{"compound": "Sc2ZrTi2N5", "space_group": "C2/m", "method": "r2SCAN", "volume [Å³ per atom]": 10.7}
{"compound": "monoclinic BiCdO₂Cl", "space_group": "P2₁/m", "method": "r2SCAN+rVV10, averaged at 300 K", "mean hole mass [mₑ]": 1.94}